Relaxed structures from a DFT study of a Ga dangling bond (backed by three N) near the interface of SiO2 on the polar faces of GaN

They can include metastable forms and reference structures, such as a clean host or a free molecule. Learned potentials proposed many of the starting structures, and made any amorphous part.

A reaction's end (FGa79H7N75O74Si33), relaxed in r2SCAN:
269
Lattice="11.4786 0 0 -0.4415 11.4701 0 0.483 -0.349 25.1699" pbc="T T T"
N 2.327 8.885 0.427
N 8.483 7.238 0.51
N 4.623 11.154 0.596
N 9.41 4.218 0.694
N 6.278 4.918 0.737
N 3.252 5.771 0.711
N 0.143 6.514 0.715
N 5.438 8.052 0.68
N 1.916 0.498 0.844
N 1.04 3.505 0.844
N 10.736 9.6 0.819
N 7.75 10.396 0.84
N 10.344 1.223 0.899
N 7.228 1.962 0.888
N 4.144 2.761 0.96
Ga 4.1 9.388 1.208
Ga 3.749 0.921 1.342
Ga 8.044 5.467 1.266
Ga 1.908 7.099 1.257
Ga 10.281 7.772 1.25
Ga 7.226 8.589 1.322
Ga 1.056 10.125 1.313
Ga 6.787 0.152 1.382
Ga 9.008 2.467 1.432
Ga 2.794 4.033 1.429
Ga 11.15 4.774 1.36
Ga 5.029 6.241 1.363
Ga 0.592 1.741 1.495
Ga 5.914 3.224 1.519
Ga 9.484 10.926 1.49
N 1.935 7.083 3.238
N 10.285 7.813 3.239
N 4.13 9.354 3.209
N 6.794 0.158 3.342
N 3.717 0.926 3.323
N 11.181 4.757 3.319
N 8.098 5.529 3.254
N 5.027 6.292 3.304
N 7.229 8.573 3.275
N 1.056 10.105 3.274
N 0.619 1.714 3.415
N 8.991 2.471 3.382
N 5.913 3.225 3.433
N 2.805 4.014 3.362
N 9.455 10.882 3.411
Ga 3.256 5.809 3.935
Ga 0.157 6.561 3.893
Ga 8.544 7.294 3.934
Ga 5.454 8.086 3.914
Ga 2.387 8.852 3.917
Ga 10.777 9.577 3.945
Ga 4.585 11.114 3.949
Ga 1.949 0.412 3.955
Ga 10.325 1.204 4.023
Ga 7.235 1.935 4.013
Ga 4.127 2.715 3.989
Ga 1.038 3.509 3.993
Ga 9.41 4.27 3.965
Ga 6.356 5.032 3.977
Ga 7.677 10.351 3.972
N 1.942 0.413 5.907
N 4.136 2.727 5.936
N 1.046 3.495 5.927
N 9.412 4.266 5.918
N 6.355 5.033 5.925
N 3.28 5.802 5.881
N 0.172 6.56 5.863
N 8.551 7.303 5.899
N 5.478 8.083 5.886
N 2.4 8.86 5.877
N 10.788 9.593 5.899
N 7.69 10.354 5.929
N 4.6 11.12 5.911
N 10.332 1.193 5.966
N 7.234 1.946 5.952
Ga 3.704 0.925 6.529
Ga 2.811 4.029 6.529
Ga 11.188 4.772 6.511
Ga 1.953 7.073 6.489
Ga 10.315 7.825 6.532
Ga 6.809 0.158 6.567
Ga 0.636 1.698 6.559
Ga 8.999 2.471 6.568
Ga 5.917 3.246 6.553
Ga 8.104 5.536 6.598
Ga 5.039 6.307 6.56
Ga 7.239 8.578 6.571
Ga 4.163 9.341 6.559
Ga 1.064 10.108 6.559
Ga 9.465 10.86 6.566
N 11.181 4.763 8.449
N 1.982 7.078 8.419
N 6.828 0.162 8.521
N 3.71 0.934 8.471
N 0.662 1.694 8.514
N 9.001 2.457 8.509
N 5.918 3.252 8.504
N 2.799 4.048 8.47
N 5.058 6.305 8.527
N 10.312 7.829 8.484
N 7.258 8.584 8.539
N 4.188 9.339 8.53
N 1.073 10.109 8.527
N 9.493 10.856 8.522
N 8.092 5.528 8.57
Ga 4.121 2.748 9.035
Ga 0.211 6.559 8.994
Ga 10.355 1.192 9.116
Ga 1.032 3.512 9.092
Ga 9.433 4.236 9.146
Ga 3.282 5.822 9.142
Ga 2.399 8.827 9.13
Ga 4.604 11.16 9.101
Ga 1.98 0.412 9.186
Ga 7.228 1.962 9.15
Ga 6.321 5.01 9.245
Ga 8.569 7.31 9.205
Ga 5.522 8.059 9.209
Ga 10.802 9.573 9.205
Ga 7.732 10.367 9.186
N 4.063 2.784 10.931
N 0.282 6.565 10.863
N 10.396 1.203 11.037
N 7.195 1.964 11.103
N 0.988 3.537 11.062
N 9.426 4.206 11.094
N 3.304 5.828 11.078
N 2.452 8.826 11.082
N 7.796 10.391 11.13
N 4.593 11.191 11.06
N 2.02 0.412 11.188
N 8.569 7.29 11.188
N 5.547 8.08 11.236
N 10.849 9.508 11.215
N 6.27 4.98 11.267
Ga 4.205 9.391 11.485
Ga 0.663 1.731 11.636
Ga 2.779 4.061 11.57
Ga 11.174 4.886 11.589
Ga 6.845 0.165 11.723
Ga 3.804 1.062 11.725
Ga 9.002 2.408 11.725
Ga 5.79 3.135 11.739
Ga 10.409 7.636 11.669
Ga 8.081 5.465 11.771
Ga 1.954 7.042 11.782
Ga 9.585 10.892 11.765
Ga 7.33 8.644 11.909
Ga 1.15 10.057 11.856
Ga 4.976 6.308 11.977
O 10.689 6.046 13.071
O 4.89 2.039 13.198
F 2.491 3.911 13.326
H 1.744 6.938 13.286
O 6.023 11.082 13.384
O 10.572 -0.129 13.479
O 1.114 1.58 13.53
O 8.807 1.879 13.454
O 8.23 5.295 13.56
O 1.396 9.742 13.624
O 7.454 8.908 13.72
O 4.749 6.393 13.797
H 0.566 0.839 13.883
H 1.168 2.31 14.194
Si 9.652 5.568 14.245
Si 9.562 0.792 14.378
Si 6.898 10.25 14.457
Si 4.968 2.385 14.813
O 6.075 3.595 14.857
O 10.176 4.215 14.946
Si 2.283 9.488 14.933
O 3.108 8.091 14.952
O 3.374 10.699 14.985
O 8.091 11.206 15.04
Si 3.889 6.679 15.14
O 9.642 6.793 15.304
O 3.553 2.872 15.42
O 2.795 5.479 15.392
O 10.465 1.615 15.472
O 0.98 3.327 15.614
O 5.456 1.124 15.695
O 5.85 10.031 15.685
Si 10.853 3.131 15.926
Si 2.477 3.978 15.912
O 7.354 5.82 16.013
Si 4.613 11.039 15.977
Si 6.768 4.294 16.15
O 1.391 9.556 16.267
Si 8.501 6.918 16.433
O 4.777 6.787 16.537
O 8.135 8.489 16.643
O 7.9 3.285 16.703
O 10.393 9.92 16.888
O 5.594 4.418 17.267
O 10.344 3.314 17.468
O 2.477 4.053 17.511
Si 0.397 9.616 17.51
Si 8.915 9.636 17.5
O 4.139 10.834 17.505
O 7.952 10.915 17.718
Si 5.235 5.904 17.839
O 9.079 6.451 17.87
Si 8.807 3.176 18.051
O 0.443 8.197 18.311
O 0.855 10.82 18.518
O 6.562 6.377 18.696
O 8.551 1.786 18.817
Si 2.663 4.842 18.892
O 4.002 5.763 18.868
Si 4.798 -0.143 19.029
Si 7.924 0.309 19.017
O 9.276 9.171 19.018
O 8.351 4.336 19.097
Si 8.106 5.944 19.067
O 6.334 0.329 19.175
O 1.395 5.813 19.158
O 3.902 1.188 19.27
Si 0.946 7.309 19.575
O 2.803 3.663 19.971
O 3.961 10.08 20.009
Si 1.128 -0.148 20.062
O 2.246 8.032 20.209
O 1.587 1.383 20.333
Si 3.055 2.11 20.307
Si 9.356 10.094 20.358
O 8.068 11.068 20.36
O 8.573 6.601 20.46
O 10.618 11.098 20.451
O 11.205 7.142 20.648
Si 2.818 9.368 20.924
O 1.591 10.417 21.044
Si 9.742 7.362 21.291
O 9.434 8.945 21.477
O 3.936 2.208 21.66
O 5.358 0.066 22.319
O 3.235 8.932 22.438
Si 4.84 1.506 22.786
O 9.664 6.764 22.82
O 5.739 8.991 23.395
O 6.065 2.268 23.541
O 4.944 4.501 23.495
O 11.087 4.615 23.529
O 1.126 7.679 23.515
O 9.806 2.251 23.611
O 8.388 4.434 23.626
O 2.351 5.074 23.556
O 1.147 1.215 23.722
O 6.991 6.588 23.65
O 7.815 -0.221 23.79
O 4.298 6.941 23.795
Si 2.306 8.724 23.771
O 8.334 8.66 23.838
Ga 5.625 10.735 23.764
O 9.938 10.674 23.813
O 3.725 1.068 23.95
Ga 0.783 5.925 23.922
Si 8.545 7.074 23.944
O 1.677 10.231 23.865
Si 9.818 3.792 24.038
Ga 6.627 4.029 23.955
Ga 10.883 0.916 24.095
Si 3.802 5.412 24.083
Si 5.757 7.592 24.079
Si 8.472 10.197 24.238
Si 2.339 0.308 24.255
H 7.686 1.58 25.031
H 1.531 3.104 24.99
H 11.164 9.369 24.972
H 4.707 2.434 25.114

A reaction's end (FGa79H7N75O74Si33), relaxed in r2SCAN under constraints:
269
Lattice="11.4786 0 0 -0.4415 11.4701 0 0.483 -0.349 25.1699" pbc="T T T"
N 2.292 8.859 0.424
N 8.447 7.213 0.505
N 4.585 11.123 0.592
N 9.369 4.192 0.687
N 6.242 4.889 0.738
N 3.217 5.742 0.7
N 0.108 6.487 0.702
N 5.403 8.02 0.674
N 1.873 0.467 0.839
N 0.999 3.476 0.836
N 10.695 9.569 0.812
N 7.706 10.364 0.83
N 10.301 1.199 0.897
N 7.185 1.933 0.888
N 4.102 2.731 0.959
Ga 10.242 7.741 1.246
Ga 4.064 9.355 1.208
Ga 3.707 0.89 1.339
Ga 8.005 5.441 1.268
Ga 1.872 7.067 1.253
Ga 7.187 8.559 1.324
Ga 1.014 10.094 1.311
Ga 6.747 0.123 1.385
Ga 8.962 2.44 1.431
Ga 2.753 4.004 1.424
Ga 11.111 4.746 1.354
Ga 4.99 6.211 1.366
Ga 0.551 1.712 1.494
Ga 5.872 3.193 1.523
Ga 9.44 10.896 1.482
N 1.887 7.04 3.231
N 10.235 7.771 3.23
N 4.084 9.316 3.203
N 6.742 0.122 3.341
N 3.669 0.889 3.316
N 11.13 4.721 3.309
N 8.045 5.492 3.254
N 4.978 6.254 3.306
N 7.178 8.538 3.275
N 1.007 10.064 3.267
N 0.568 1.677 3.41
N 8.934 2.437 3.38
N 5.86 3.19 3.434
N 2.756 3.977 3.354
N 9.4 10.844 3.4
Ga 1.901 0.374 3.947
Ga 3.207 5.767 3.939
Ga 0.107 6.521 3.89
Ga 8.492 7.257 3.934
Ga 5.402 8.048 3.921
Ga 2.341 8.809 3.909
Ga 10.72 9.537 3.931
Ga 4.534 11.076 3.95
Ga 10.269 1.167 4.012
Ga 7.179 1.899 4.021
Ga 4.074 2.678 3.991
Ga 0.99 3.475 3.985
Ga 9.359 4.234 3.963
Ga 6.303 4.993 3.986
Ga 7.623 10.316 3.976
N 1.885 0.364 5.894
N 10.263 1.148 5.949
N 4.072 2.683 5.936
N 0.991 3.456 5.914
N 9.353 4.223 5.913
N 6.291 4.986 5.936
N 3.225 5.747 5.883
N 0.114 6.512 5.859
N 8.487 7.259 5.896
N 5.416 8.039 5.893
N 2.351 8.804 5.863
N 10.716 9.541 5.877
N 7.622 10.314 5.932
N 4.539 11.076 5.908
N 7.163 1.903 5.96
Ga 3.648 0.881 6.532
Ga 0.571 1.656 6.527
Ga 2.75 3.978 6.548
Ga 11.131 4.72 6.512
Ga 1.898 7.018 6.483
Ga 10.253 7.774 6.525
Ga 0.998 10.046 6.517
Ga 6.737 0.114 6.586
Ga 8.934 2.429 6.561
Ga 5.843 3.199 6.576
Ga 8.041 5.491 6.598
Ga 4.975 6.262 6.574
Ga 7.177 8.535 6.574
Ga 4.104 9.304 6.567
Ga 9.402 10.814 6.556
N 11.119 4.696 8.45
N 1.924 7.008 8.409
N 6.74 0.116 8.546
N 3.639 0.886 8.469
N 0.586 1.643 8.46
N 8.927 2.413 8.496
N 5.826 3.199 8.533
N 2.728 3.988 8.492
N 4.986 6.26 8.544
N 10.243 7.762 8.477
N 7.189 8.539 8.54
N 4.121 9.307 8.544
N 0.992 10.017 8.46
N 9.423 10.801 8.511
N 8.02 5.478 8.565
Ga 0.152 6.494 8.979
Ga 1.88 0.328 9.094
Ga 10.294 1.149 9.086
Ga 4.029 2.683 9.098
Ga 0.961 3.428 9.112
Ga 9.364 4.19 9.14
Ga 2.325 8.766 9.1
Ga 7.162 1.921 9.159
Ga 3.212 5.759 9.167
Ga 8.495 7.258 9.201
Ga 5.451 8.021 9.215
Ga 10.735 9.511 9.179
Ga 7.66 10.327 9.186
Ga 4.51 11.13 9.165
Ga 6.253 4.959 9.255
N 0.229 6.487 10.846
N 1.877 0.245 10.995
N 10.329 1.164 10.989
N 3.942 2.712 11.012
N 2.373 8.743 11.038
N 7.143 1.933 11.105
N 0.906 3.415 11.087
N 9.356 4.172 11.09
N 3.234 5.758 11.118
N 7.72 10.363 11.129
N 8.491 7.243 11.187
N 5.475 8.052 11.246
N 10.771 9.428 11.206
N 4.464 11.172 11.167
N 6.207 4.928 11.271
Ga 4.099 9.343 11.478
Ga 2.659 3.998 11.632
Ga 11.119 4.804 11.565
Ga 10.344 7.562 11.633
Ga 6.75 0.148 11.726
Ga 0.633 1.548 11.702
Ga 8.96 2.362 11.702
Ga 9.539 10.861 11.713
Ga 3.509 1.017 11.834
Ga 5.714 3.078 11.754
Ga 8.014 5.417 11.78
Ga 1.883 6.991 11.782
Ga 1.083 9.984 11.797
Ga 7.269 8.62 11.908
Ga 4.928 6.265 11.964
O 10.669 6.023 13.042
O 2.026 1.57 13.163
O 10.784 -0.008 13.319
O 4.99 2.15 13.263
H 1.674 7.051 13.293
F 2.076 4.286 13.383
O 6.634 -0.161 13.476
O 8.977 1.952 13.479
O 8.209 5.336 13.584
O 1.606 9.907 13.56
O 7.433 8.968 13.71
H 1.869 0.852 13.795
O 4.817 6.372 13.805
Si 9.643 5.603 14.227
Si 9.781 0.823 14.3
H 1.171 3.666 14.499
Si 7.033 10.359 14.459
Si 5.094 2.494 14.838
O 6.209 3.684 14.901
O 10.2 4.248 14.935
O 3.285 8.209 14.878
Si 2.421 9.586 14.903
O 3.49 10.806 15.042
O 8.362 11.185 14.978
Si 4.034 6.799 15.146
O 9.71 6.825 15.293
O 10.681 1.652 15.422
O 3.667 3.06 15.4
O 1.073 3.566 15.501
O 2.907 5.651 15.523
O 6.017 10.197 15.729
O 5.508 1.259 15.793
Si 10.868 3.172 15.899
Si 2.657 4.142 15.983
Si 4.738 11.149 16.023
O 7.447 5.899 16.06
Si 6.87 4.375 16.191
O 1.489 9.556 16.218
Si 8.601 6.995 16.448
O 4.93 6.92 16.536
O 8.246 8.567 16.643
O 8.002 3.368 16.753
O 10.514 9.969 16.892
O 5.667 4.506 17.28
O 10.456 3.345 17.456
Si 0.522 9.638 17.487
Si 9.032 9.709 17.502
O 4.263 10.877 17.542
O 2.449 4.082 17.553
O 8.094 11.009 17.723
Si 5.332 6.004 17.837
O 9.177 6.53 17.888
Si 8.914 3.243 18.09
O 0.54 8.22 18.296
O 1.001 10.835 18.494
O 6.65 6.438 18.722
O 4.05 5.853 18.806
O 8.663 1.858 18.856
Si 2.739 4.905 18.921
Si 8.046 0.369 19.039
O 9.368 9.222 19.02
Si 4.921 -0.113 19.069
O 8.487 4.416 19.125
Si 8.202 6.022 19.084
O 6.458 0.37 19.203
O 1.473 5.858 19.222
O 4.027 1.22 19.31
Si 1.015 7.366 19.597
Si 1.245 -0.09 20.022
O 2.964 3.72 19.972
O 4.082 10.097 20.034
O 1.657 1.465 20.238
O 2.299 8.117 20.222
Si 3.143 2.152 20.305
Si 9.468 10.138 20.363
O 8.193 11.127 20.376
O 10.742 11.128 20.417
O 8.636 6.683 20.477
O 11.266 7.192 20.658
Si 2.906 9.433 20.949
O 1.73 10.543 21.042
Si 9.811 7.414 21.324
O 9.536 9.003 21.495
O 3.938 2.223 21.702
O 5.347 0.055 22.325
O 3.253 8.963 22.47
Si 4.825 1.484 22.817
O 9.69 6.781 22.834
O 5.734 8.964 23.39
O 4.928 4.485 23.482
O 11.061 4.59 23.523
O 2.33 5.042 23.541
O 1.136 7.641 23.48
O 6.04 2.244 23.582
O 9.774 2.234 23.598
O 8.363 4.424 23.612
O 6.977 6.569 23.639
O 1.114 1.191 23.713
O 7.782 -0.241 23.783
O 4.274 6.918 23.783
O 8.319 8.642 23.813
Si 2.288 8.706 23.773
Ga 5.595 10.703 23.772
O 9.905 10.661 23.815
Ga 0.763 5.896 23.916
Si 8.531 7.058 23.938
O 1.619 10.198 23.86
O 3.693 1.021 23.951
Si 9.788 3.772 24.033
Ga 6.605 4.014 23.965
Ga 10.848 0.901 24.098
Si 3.778 5.387 24.074
Si 5.735 7.563 24.073
Si 8.438 10.176 24.232
Si 2.297 0.275 24.251
H 7.636 1.55 25.032
H 1.49 3.072 24.983
H 11.125 9.341 24.966
H 4.676 2.41 25.115

A reaction's end (FGa79H7N75O74Si33), relaxed in HSE06:
269
Lattice="11.4786 0 0 -0.4415 11.4701 0 0.483 -0.349 25.1699" pbc="T T T"
N 2.332 8.876 0.442
N 8.485 7.232 0.516
N 4.626 11.146 0.611
N 9.413 4.211 0.705
N 6.279 4.908 0.747
N 3.256 5.76 0.72
N 0.148 6.505 0.728
N 5.441 8.044 0.694
N 10.74 9.591 0.83
N 1.921 0.486 0.857
N 10.345 1.216 0.91
N 7.23 1.954 0.901
N 1.043 3.496 0.856
N 7.751 10.384 0.856
N 4.146 2.749 0.969
Ga 4.104 9.38 1.219
Ga 8.045 5.459 1.268
Ga 1.913 7.089 1.265
Ga 10.285 7.764 1.258
Ga 7.229 8.578 1.33
Ga 1.059 10.115 1.321
Ga 6.79 0.144 1.393
Ga 3.751 0.911 1.355
Ga 9.01 2.46 1.44
Ga 2.798 4.022 1.436
Ga 11.154 4.764 1.37
Ga 5.032 6.231 1.37
Ga 0.595 1.731 1.502
Ga 5.916 3.214 1.527
Ga 9.487 10.917 1.496
N 1.937 7.073 3.245
N 10.287 7.804 3.245
N 4.132 9.344 3.217
N 3.719 0.916 3.332
N 11.183 4.749 3.326
N 8.1 5.521 3.257
N 5.029 6.283 3.31
N 7.231 8.563 3.281
N 1.058 10.095 3.28
N 6.795 0.148 3.351
N 0.621 1.705 3.42
N 8.992 2.463 3.389
N 5.914 3.217 3.439
N 2.807 4.005 3.369
N 9.457 10.873 3.417
Ga 3.258 5.8 3.939
Ga 0.159 6.552 3.896
Ga 8.546 7.285 3.938
Ga 5.456 8.077 3.918
Ga 2.389 8.842 3.922
Ga 10.778 9.568 3.949
Ga 1.95 0.403 3.959
Ga 10.326 1.195 4.025
Ga 7.237 1.927 4.016
Ga 4.129 2.707 3.993
Ga 1.04 3.5 3.996
Ga 9.411 4.262 3.968
Ga 6.358 5.024 3.979
Ga 7.679 10.341 3.975
Ga 4.587 11.105 3.955
N 1.942 0.404 5.909
N 4.136 2.718 5.939
N 1.046 3.487 5.929
N 9.412 4.257 5.92
N 6.356 5.024 5.926
N 3.281 5.793 5.884
N 0.173 6.552 5.865
N 8.552 7.294 5.901
N 5.479 8.074 5.888
N 2.401 8.85 5.88
N 10.789 9.584 5.901
N 7.691 10.344 5.931
N 4.6 11.11 5.915
N 10.333 1.184 5.967
N 7.235 1.938 5.953
Ga 3.704 0.916 6.528
Ga 2.811 4.021 6.528
Ga 11.188 4.764 6.509
Ga 1.952 7.063 6.489
Ga 10.316 7.816 6.532
Ga 6.811 0.149 6.564
Ga 0.637 1.689 6.558
Ga 9 2.463 6.566
Ga 5.918 3.237 6.551
Ga 8.104 5.527 6.598
Ga 5.039 6.297 6.559
Ga 7.24 8.569 6.57
Ga 4.164 9.331 6.559
Ga 1.064 10.099 6.558
Ga 9.465 10.851 6.564
N 11.179 4.754 8.445
N 1.979 7.068 8.418
N 6.828 0.153 8.516
N 3.709 0.925 8.468
N 0.662 1.685 8.512
N 9.001 2.448 8.506
N 5.918 3.244 8.501
N 2.798 4.039 8.467
N 5.058 6.295 8.524
N 10.312 7.821 8.483
N 7.258 8.575 8.535
N 4.188 9.329 8.53
N 1.071 10.101 8.524
N 9.493 10.846 8.519
N 8.091 5.519 8.567
Ga 4.121 2.74 9.028
Ga 0.208 6.549 8.99
Ga 10.354 1.182 9.109
Ga 7.228 1.953 9.142
Ga 1.031 3.504 9.086
Ga 9.432 4.228 9.14
Ga 3.281 5.813 9.136
Ga 2.395 8.818 9.123
Ga 4.604 11.152 9.092
Ga 1.98 0.402 9.181
Ga 6.321 5.001 9.242
Ga 8.568 7.3 9.2
Ga 5.522 8.047 9.202
Ga 10.801 9.566 9.202
Ga 7.731 10.358 9.179
N 4.062 2.776 10.924
N 0.275 6.556 10.859
N 10.396 1.194 11.028
N 4.59 11.18 11.049
N 7.192 1.954 11.093
N 0.983 3.53 11.052
N 9.424 4.197 11.086
N 3.302 5.817 11.071
N 2.451 8.819 11.072
N 7.795 10.384 11.12
N 2.021 0.404 11.183
N 8.566 7.282 11.183
N 5.543 8.07 11.227
N 10.847 9.501 11.211
N 6.269 4.97 11.262
Ga 4.204 9.381 11.46
Ga 0.663 1.724 11.623
Ga 2.774 4.051 11.56
Ga 11.168 4.878 11.582
Ga 6.842 0.155 11.709
Ga 3.804 1.054 11.708
Ga 9.001 2.398 11.71
Ga 5.788 3.125 11.728
Ga 10.405 7.63 11.659
Ga 8.082 5.456 11.766
Ga 1.952 7.034 11.768
Ga 9.583 10.885 11.756
Ga 7.325 8.638 11.898
Ga 1.15 10.046 11.853
Ga 4.972 6.298 11.97
O 10.682 6.034 13.065
O 4.883 2.041 13.19
F 2.477 3.888 13.311
H 1.737 6.933 13.276
O 8.808 1.872 13.438
O 6.013 11.077 13.368
O 10.554 -0.137 13.475
O 1.073 1.557 13.518
O 8.235 5.281 13.553
O 1.403 9.717 13.617
O 7.441 8.914 13.706
O 4.732 6.383 13.789
H 0.507 0.823 13.852
H 1.142 2.275 14.187
Si 9.651 5.556 14.242
Si 9.547 0.787 14.368
Si 6.884 10.25 14.441
Si 4.955 2.371 14.807
O 6.067 3.57 14.873
Si 2.27 9.457 14.936
O 10.179 4.211 14.952
O 3.092 8.062 14.96
O 3.357 10.665 15.004
O 8.072 11.208 15.027
Si 3.875 6.653 15.135
O 9.628 6.774 15.306
O 3.542 2.86 15.414
O 2.781 5.455 15.378
O 10.446 1.608 15.463
O 0.97 3.301 15.615
O 5.425 1.103 15.683
O 5.841 10.025 15.67
Si 10.843 3.115 15.926
Si 2.462 3.959 15.906
O 7.346 5.792 16.017
Si 4.6 11.019 15.978
Si 6.76 4.269 16.161
O 1.369 9.516 16.261
Si 8.49 6.889 16.437
O 4.763 6.748 16.532
O 7.893 3.266 16.714
O 8.127 8.458 16.658
O 10.385 9.878 16.893
O 5.591 4.393 17.279
O 10.334 3.289 17.468
O 2.461 4.049 17.502
Si 0.388 9.579 17.51
Si 8.91 9.604 17.509
O 4.151 10.813 17.511
O 7.957 10.889 17.724
Si 5.228 5.877 17.84
O 9.066 6.417 17.871
Si 8.802 3.153 18.057
O 0.446 8.165 18.317
O 0.843 10.787 18.511
O 6.554 6.348 18.699
O 8.544 1.763 18.817
Si 2.658 4.818 18.89
O 3.995 5.739 18.867
Si 4.808 -0.177 19.037
Si 7.929 0.283 19.02
O 9.275 9.149 19.025
O 8.348 4.309 19.105
Si 8.096 5.915 19.07
O 6.342 0.289 19.186
O 1.394 5.784 19.177
O 3.917 1.152 19.285
Si 0.941 7.28 19.584
O 2.81 3.627 19.953
O 3.966 10.043 20.011
Si 1.131 -0.176 20.052
O 2.238 8.004 20.218
O 1.592 1.353 20.319
Si 3.059 2.079 20.304
Si 9.36 10.072 20.359
O 8.081 11.053 20.362
O 8.567 6.578 20.457
O 10.626 11.067 20.454
O 11.195 7.118 20.651
Si 2.817 9.339 20.924
O 1.598 10.393 21.03
Si 9.731 7.34 21.289
O 9.429 8.922 21.474
O 3.924 2.187 21.664
O 5.363 0.066 22.341
O 3.23 8.91 22.439
Si 4.832 1.502 22.795
O 9.645 6.754 22.819
O 5.734 8.987 23.418
O 6.044 2.276 23.549
O 4.959 4.525 23.494
O 11.084 4.621 23.546
O 1.137 7.668 23.54
O 9.821 2.253 23.622
O 8.39 4.425 23.645
O 2.362 5.068 23.57
O 1.15 1.195 23.746
O 6.989 6.587 23.665
O 7.815 -0.228 23.819
O 4.293 6.947 23.819
Si 2.318 8.71 23.784
Ga 5.628 10.73 23.78
O 9.933 10.668 23.838
Ga 0.795 5.914 23.937
O 8.33 8.655 23.85
O 1.699 10.219 23.878
O 3.723 1.062 23.961
Ga 6.628 4.027 23.961
Si 8.541 7.071 23.951
Ga 10.884 0.908 24.106
Si 9.822 3.79 24.051
Si 3.809 5.413 24.094
Si 5.757 7.588 24.096
Si 2.346 0.295 24.27
Si 8.469 10.188 24.258
H 7.689 1.567 25.047
H 1.534 3.092 25.004
H 11.167 9.361 24.985
H 4.711 2.414 25.125
